Simulation summary

Ag₈Au₂Zn (C2/m)
functional: DFT (r2SCAN)
unscreened Drude plasma frequency ħω_p: 7.78 eV
lowest bare plasma energy over all polarisations: 7.57 eV
plasmonic figure of merit −ε′/ε″ at 633 nm: 7.6
αs (opaque sample): 11 %
fraction of daylight transmitted by a 10-nm-thick film: 56 %
width of the energy range where the principal components of Re ε differ in sign: 0.00 eV